Computed values

When the gas-phase dissociation GaMe2(OH2) → GaMe(OH2) + CH3 is calculated with PBE0-D3(BJ)//ωB97X-D3(BJ) (remark: not checked against measurements), the bond dissociation energy at 0 K is 1.54 eV.
We ran ωB97M-V//ωB97X-D3(BJ) on the gas-phase dissociation AsH(OMe) → AsH + OCH3 (remark: not checked against measurements) and found that its bond dissociation energy at 0 K is 2.76 eV.
When the splitting of SbS(g) into atomic antimony and atomic sulfur is calculated with CCSD(T)//ωB97X-D3(BJ) (remark: not checked against measurements), the bond dissociation energy at 0 K is 3.47 eV.
We ran r²SCAN-D4//ωB97X-D3(BJ) on the gas-phase dissociation Ir(allyl)(CO) → Ir(allyl) + CO (remark: not checked against measurements) and found that its bond dissociation energy at 0 K is 2.94 eV.
We ran CCSD(T)//ωB97X-D3(BJ) on the gas-phase dissociation CBrI3 → CI3 + Br (remark: not checked against measurements) and found that its bond dissociation energy at 0 K is 2.14 eV.
We ran B2GP-PLYP-D3(BJ)//ωB97X-D3(BJ) on the gas-phase dissociation HfCl2(NEt2) → HfCl(NEt2) + Cl (remark: not checked against measurements; the spin-orbit correction may lower a closed shell slightly too much) and found that its bond dissociation energy at 0 K is 5.19 eV.
We ran PBE0-D3(BJ)//ωB97X-D3(BJ) on the gas-phase dissociation Ga(CH2SiMe3)Cl2 → Ga(CH2SiMe3)Cl + Cl (remark: not checked against measurements) and found that its bond dissociation energy at 0 K is 4.31 eV.
When the gas-phase dissociation nBuSH → nPr + CH2SH (parent molecule: 1-butanethiol) is calculated with PBE0-D3(BJ)//ωB97X-D3(BJ) (remark: not checked against measurements), the bond dissociation energy at 0 K is 3.37 eV.
When the reaction MoCl2(NH2)(g) → MoCl2(g) + NH2(g) is calculated with B2GP-PLYP-D3(BJ)//ωB97X-D3(BJ) (remark: not checked against measurements), the bond dissociation energy at 0 K is 3.70 eV.
We ran r²SCAN-D4//ωB97X-D3(BJ) on the gas-phase dissociation GaCl2(NEtMe) → GaCl2 + NEtMe (remark: not checked against measurements) and found that its bond dissociation energy at 0 K is 2.88 eV.
When the gas-phase dissociation SiF3(NCO) → SiF2(NCO) + F is calculated with CCSD(T)//ωB97X-D3(BJ) (remark: not checked against measurements), the bond dissociation energy at 0 K is 7.07 eV.
When the gas-phase dissociation SiH2(OtBu) → SiH2 + OtBu is calculated with r²SCAN-D4//ωB97X-D3(BJ) (remark: not checked against measurements), the bond dissociation energy at 0 K is 3.91 eV.
We ran CCSD(T)//ωB97X-D3(BJ) on the gas-phase dissociation Pd(allyl)(OH) → Pd(allyl) + OH (remark: not checked against measurements) and found that its bond dissociation energy at 0 K is 3.62 eV.
We ran r²SCAN-D4//ωB97X-D3(BJ) on the gas-phase dissociation SiFCl3 → SiCl3 + F (remark: not checked against measurements) and found that its bond dissociation energy at 0 K is 6.43 eV.
We ran ωB97M-V//ωB97X-D3(BJ) on the gas-phase dissociation Ga(acac)2 → Ga(acac) + acac (acac: acetylacetonato) (remark: not checked against measurements) and found that its bond dissociation energy at 0 K is 1.80 eV.
We ran PBE0-D3(BJ)//ωB97X-D3(BJ) on the vapor-phase elimination of atomic F from PbOF to give PbO (remark: not checked against measurements) and found that its bond dissociation energy at 0 K is 2.90 eV.
We ran CCSD(T)//ωB97X-D3(BJ) on the gas-phase dissociation HfFCl2 → HfCl2 + F (remark: not checked against measurements; spin-contaminated) and found that its bond dissociation energy at 0 K is 6.74 eV.
When the vapor-phase elimination of atomic Cl from MoH2Cl4 to give MoH2Cl3 is calculated with CCSD(T)//ωB97X-D3(BJ) (remark: not checked against measurements; some of this molecule's thresholds have a large triples correction; the neutral has a lower form), the bond dissociation energy at 0 K is 1.94 eV.
We ran CCSD(T)//ωB97X-D3(BJ) on the gas-phase dissociation GeMe2Br → GeMe2 + Br (remark: not checked against measurements; a structure keeps a stray imaginary mode) and found that its bond dissociation energy at 0 K is 2.50 eV.
When the vapor-phase elimination of atomic Cl from SiClI3 to give SiI3 is calculated with CCSD(T)//ωB97X-D3(BJ) (remark: not checked against measurements), the bond dissociation energy at 0 K is 4.26 eV.
When the gas-phase dissociation Mo(iPrCp) → Mo + iPrCp is calculated with PBE0-D3(BJ)//ωB97X-D3(BJ) (remark: not checked against measurements), the bond dissociation energy at 0 K is 2.14 eV.
We ran r²SCAN-D4//ωB97X-D3(BJ) on the gas-phase dissociation Ru(CO)4(OH2) → Ru(CO)3(OH2) + CO (remark: not checked against measurements) and found that its bond dissociation energy at 0 K is 1.24 eV.
When the gas-phase dissociation Mo(CO)4(NMe3) → Mo(CO)4 + NMe3 is calculated with B2GP-PLYP-D3(BJ)//ωB97X-D3(BJ) (remark: not checked against measurements), the bond dissociation energy at 0 K is 1.63 eV.
We ran ωB97M-V//ωB97X-D3(BJ) on the gas-phase dissociation InMe2Br → InMeBr + CH3 (remark: not checked against measurements) and found that its bond dissociation energy at 0 K is 2.68 eV.